[HSE06 on r2SCAN geometries] amorphous In-Ga-Zn-O (In:Ga:Zn = 2:3:1), O atom (bonded to 2 In, 1 Ga and 1 Zn; 2.64 Å from the defect) at interstitial H (charge -1; as H on metal; nearest metals Ga at 1.6 Å, Ga at 2.3 Å, Ga at 2.5 Å, Ga at 2.7 Å and Ga at 3.0 Å) (remark: such values missed their lab check; a learned potential made the glass; usually not the lowest form at this charge): ¹⁷O quadrupolar coupling constant C_Q = 3.53 MHz
[HSE06 on r2SCAN geometries] amorphous ternary oxide containing indium and zinc in a mole ratio of 5 to 1, O atom (bonded to 2 In and 2 Zn; 3.72 Å from the defect) at interstitial H (charge +1; as a hydroxyl; nearest metals Zn at 2.3 Å, Zn at 2.3 Å, In at 2.5 Å, In at 2.6 Å and In at 2.7 Å) (remark: such values missed their lab check; a learned potential made the glass): ¹⁷O quadrupolar coupling constant C_Q = 1.66 MHz
[LAK on r2SCAN geometries] a-InGaZnO4, O atom (bonded to 1 In, 1 Ga and 1 Zn; 3.09 Å from the defect) at an O vacancy holding one H (charge -1; as H on metal; the missing O was bonded to 2 Ga and 1 Zn; nearest metals Ga at 1.4 Å, Zn at 1.9 Å, Ga at 2.3 Å, Ga at 3.0 Å and Zn at 3.4 Å) (remark: such values missed their lab check; a learned potential made the glass; it may ionize in a larger cell; metals trap two of the electrons, and in HSE06 such forms are almost never as stable as charge +1): ¹⁷O quadrupolar coupling constant C_Q = 3.63 MHz
[LAK on r2SCAN geometries] amorphous In-Ga-Zn-O (In:Ga:Zn = 1:1:2), O atom (bonded to 1 In and 2 Zn; 3.90 Å from the defect) at interstitial H (charge +1; as a hydroxyl; nearest metals Ga at 2.5 Å, Zn at 2.6 Å, Ga at 2.7 Å, In at 2.7 Å and In at 2.8 Å) (remark: such values missed their lab check; a learned potential made the glass; includes a lasting rearrangement of the glass): ¹⁷O quadrupolar coupling constant C_Q = 4.87 MHz
[LAK on r2SCAN geometries] amorphous In-Ga oxide (In:Ga = 1:2), O atom (bonded to 2 In and 1 Ga at 1.84 to 2.18 Å), defect-free, quenched sample 8 (remark: such values missed their lab check; a learned potential made the glass): ¹⁷O quadrupolar coupling constant C_Q = 5.49 MHz
[LAK on r2SCAN geometries] amorphous ternary oxide containing indium and zinc in a mole ratio of 1 to 2, O atom (bonded to 2 In and 2 Zn at 1.97 to 2.25 Å) (the higher in coupling of 2 such), melt-quench model no. 4, without defects (remark: such values missed their lab check; a learned potential made the glass): ¹⁷O quadrupolar coupling constant C_Q = -3.01 MHz
[HSE06 on r2SCAN geometries] amorphous In-Ga oxide (In:Ga = 1:5), O atom (bonded to 1 In and 2 Ga; to 1 In and 3 Ga without the defect; 2.69 Å from the defect) at an O vacancy holding one H (charge +1; as H on metal; the missing O was bonded to 3 Ga; nearest metals Ga at 2.0 Å, Ga at 2.1 Å, Ga at 2.2 Å, In at 3.5 Å and In at 3.7 Å) (remark: such values missed their lab check; a learned potential made the glass): ¹⁷O quadrupolar coupling constant C_Q = 5.88 MHz
[LAK on r2SCAN geometries] amorphous ternary oxide containing indium and zinc in a mole ratio of 2 to 1, O atom (bonded to 3 In and 1 Zn at 2.02 to 2.38 Å), melt-quench model no. 7, without defects (remark: such values missed their lab check; a learned potential made the glass): ¹⁷O quadrupolar coupling constant C_Q = 4.02 MHz
[r²SCAN] amorphous In-Ga-Zn-O (In:Ga:Zn = 3:2:1), O atom (bonded to 3 In and 1 Ga; 3.61 Å from the defect) at an O vacancy holding one H (charge -1; as H on metal; the missing O was bonded to 2 In and 1 Ga; nearest metals Ga at 1.7 Å, In at 1.8 Å, In at 2.2 Å, Ga at 3.1 Å and Ga at 3.4 Å) (remark: such values missed their lab check; a learned potential made the glass; it may ionize in a larger cell; metals trap two of the electrons, and in HSE06 such forms are almost never as stable as charge +1): ¹⁷O quadrupolar coupling constant C_Q = -1.93 MHz, quadrupolar asymmetry = 0.68
[LAK on r2SCAN geometries] amorphous In-Ga-Zn oxide (In:Ga:Zn = 2:1:3), O atom (bonded to 2 In and 2 Zn; to 1 In and 2 Zn without the defect; 3.24 Å from the defect) at an O vacancy (charge +2; the missing O was bonded to 3 In and 1 Zn; nearest metals In at 2.1 Å, In at 2.4 Å, In at 2.7 Å, Zn at 2.8 Å and Zn at 3.4 Å) (remark: such values missed their lab check; a learned potential made the glass; includes a lasting rearrangement of the glass): ¹⁷O quadrupolar coupling constant C_Q = 1.73 MHz
[HSE06 on r2SCAN geometries] amorphous In-Ga-Zn-O (In:Ga:Zn = 2:1:2), O atom (bonded to 3 In and 1 Ga; 3.67 Å from the defect) at an O vacancy with one H 2.1 Å away (charge -1; as H on metal; the missing O was bonded to 3 In and 1 Zn; the metals nearest to the vacant site are Zn at 1.7 Å, In at 1.7 Å, In at 2.1 Å, In at 2.6 Å and Zn at 3.6 Å) (remark: such values missed their lab check; a learned potential made the glass; it may ionize in a larger cell; metals trap two of the electrons, and in HSE06 such forms are almost never as stable as charge +1): ¹⁷O quadrupolar coupling constant C_Q = -2.05 MHz
[r2SCAN with semicore states] amorphous In-Ga-Zn-O (In:Ga:Zn = 1:2:1), O atom (bonded to 1 In, 1 Ga and 2 Zn at 1.91 to 2.39 Å), melt-quench model no. 5, without defects (remark: such values missed their lab check; a learned potential made the glass): ¹⁷O quadrupolar coupling constant C_Q = 4.62 MHz